Q: What does LAK give for CsCl-type YAl?
A: The N(E) within ~0.4 eV of E$_F$ is 0.347 states/eV per atom.